Computed values

TiFe3Rh4 (P4/mmm) by r2SCAN => interband contribution to ε2 at 0.5 eV 31, interband contribution to ε2 at 0.75 eV 28, interband contribution to ε2 at 1 eV 28, interband contribution to ε2 at 1.25 eV 26, interband contribution to ε2 at 1.5 eV 29, interband contribution to ε2 at 2 eV 41
RbAuTe4 (C2/c) by r2SCAN+rVV10 => enthalpy of formation -0.4 eV per atom
Ti4Sn2C (I4/mmm) by r2SCAN (remark: metallic, and in good metals electrons carry most of the heat) => ratio of bulk to shear moduli (K/G) 2.03, speed of sound (longitudinal) 5.73 km/s, shear-wave speed cs 3.12 km/s, average acoustic velocity 3.49 km/s, Debye temperature 401 K, minimum lattice thermal conductivity 0.99 W/(m K)
Sr2Ir2In3Sn (Cm) by r2SCAN => minimum iridium–tin bond distance d_min 2.73 Å, minimum iridium–indium bond distance d_min 2.76 Å, minimum strontium–iridium bond distance d_min 3.08 Å
LiCu2O3 (Pmmn) by r2SCAN => electronic DOS at the Fermi energy 0.29 per eV per atom
SrPdCuSbAs (P4/nmm) by r2SCAN => Cu quadrupolar coupling magnitude 2.92 MHz, highest Cu NQR frequency 1.46 MHz, zz component of the As electric-field-gradient tensor in its principal axis system -12.1 ×10²¹ V/m², asymmetry parameter of the electric field gradient at As 0.00, As quadrupolar coupling magnitude 91.2 MHz, highest As NQR frequency 45.6 MHz
IrIn5 (I4/mcm) by r2SCAN => interband contribution to ε2 at 3 eV 21, interband contribution to ε2 at 5 eV 6.8
La2NiCu3As4 (P-4m2) by r2SCAN => electronic DOS at the Fermi energy 0.28 per eV per atom
NaZnUN3 (P21/m) by r2SCAN shifted to the HSE06 gap => n(589 nm) at 29° from the a axis 2.33, n at 589 nm along the indicatrix axis 40° from the crystallographic c axis 3.01, refractive index at 589 nm for light polarized along b 3.04
AgAuS3 (P21/c) by r2SCAN shifted to the HSE06 gap => computed absorption onset relative to the band gap 0.25 eV, photon energy hν at the 10 per micron onset of direct absorption 2.82 eV, coefficient of direct absorption for 589 nm light 1.5 per μm, limiting efficiency of a 0.5-micrometre-thick solar cell based on the direct absorption spectrum 20.7 %
Na3Ag2HP4O14 (P-1) by HSE06 => largest sphere-integrated Ag moment magnitude 0.54 μB
Ba3Pb2MgO6 (P-3m1) by r2SCAN => energy separation between the two highest valence bands 0.07 eV
Ni4Be3Si (R-3m) by r2SCAN => unscreened free-electron (Drude) plasma energy 5.96 eV, lowest principal unscreened plasma frequency 5.55 eV, first (lowest) plasmon energy 21.77 eV, localised surface plasmon Q factor (−ε1/ε2) for 633 nm light 0.47, solar absorptance of an opaque sample 33 %, visible light transmittance of a 10 nm film 38 %
Rb2NiMnBr6 (Fm-3m) by r2SCAN+U+rVV10 => Nv at 300 K 3.2e+20 per cm³, energy offset ΔE to the next same-spin valence band 0.00 eV, absolute VBM↑–VBM↓ separation 0.01 eV
Zr2MnAg (P4/mmm) by r2SCAN => Mn quadrupolar coupling magnitude 14.5 MHz, highest Mn NQR frequency 4.35 MHz, zz component of the Ag electric-field-gradient tensor in its principal axis system -6.96 ×10²¹ V/m², asymmetry parameter of the electric field gradient at Ag 0.00
ordered Pt3In0.5Ga0.5 (P4/mmm) by r2SCAN => modulus of rigidity 70.8 GPa, Young's modulus of elasticity 192 GPa, ν 0.36, D_calc 18.1 g/cm^3, bulk modulus (K) 229 GPa, elastic anisotropy (universal index) 0.38